BiB2O3F3 (#1) by HSE06 hybrid DFT → energy of formation -2.46 eV/atom
SrBiF5 (#15) by DFT (PBE) → energy of formation -3.05 eV/atom
NiAs-type cobalt monoarsenide by r2SCAN meta-GGA → energy of formation -0.16 eV/atom; vs measured: CoAs (Pnma): formation enthalpy -56.9 kJ/mol
ErAsTe (#62) by r2SCAN meta-GGA → energy of formation -1.32 eV/atom